DFT results

r2SCAN predicts that As2 Co1 Mn1 (space group Pmc2_1, #26) has an atomic volume of 15 Å^3/atom.

r2SCAN predicts that Ca2 La1 (space group C2/m, #12) has an atomic volume of 41 Å^3/atom.

r²SCAN+rVV10 predicts that Tl2TcCl4F2 (space group C2/m) has an atomic volume of 23 Å^3/atom.

r²SCAN+rVV10 gives C7H9LiO9S (space group P-1, #2) an atomic volume of 9 Å^3/atom.

r²SCAN+rVV10 gives Cd1 Rb1 S3 Sc1 (space group P2_1/m, #11) an atomic volume of 26 Å^3/atom.

r2SCAN gives Al1 In1 Mg5 (space group P4/mmm, #123) an atomic volume of 23 Å^3/atom.

r²SCAN+U predicts that Co1 Mg1 Mn3 O8 (space group R-3m, #166) has an atomic volume of 11 Å^3/atom.

r2SCAN gives Co6GaAl5 (space group Cmmm) an atomic volume of 11 Å^3/atom.